Simulation summary

1. gaseous Cu(NMe2), name: (dimethylamido)copper: binary-encounter-Bethe (BEB) theory on G0W0 levels//ωB97X-D3(BJ) (remark: not checked against measurements) total electron ionization cross section at 8 eV 0.168 Å², total electron ionization cross section at 10 eV 0.623 Å², total electron ionization cross section at 12 eV 1.28 Å², total electron ionization cross section at 15 eV 2.66 Å², total electron ionization cross section at 20 eV 5.36 Å², total electron ionization cross section at 30 eV 9.14 Å²
2. gaseous SiMe2(NHMe), name: dimethyl(methylamido)silicon: binary-encounter-Bethe (BEB) theory on G0W0 levels//ωB97X-D3(BJ) (remark: not checked against measurements) total electron ionization cross section at 8 eV 0.207 Å², total electron ionization cross section at 10 eV 0.620 Å², total electron ionization cross section at 12 eV 1.29 Å², total electron ionization cross section at 15 eV 2.87 Å², total electron ionization cross section at 20 eV 6.59 Å², total electron ionization cross section at 30 eV 11.7 Å²